Calculated properties

- LiTiCu4 in F-43m, no. 216, keeping the LiZrCu4 lattice: DFT (PBEsol) density of states within about 0.2 eV of the Fermi level 0.787 states/eV per atom
- La4N3 in Pm-3m, no. 221, keeping the Y4N3 lattice: DFT (PBEsol) density of states within about 0.2 eV of the Fermi level 0.465 states/eV per atom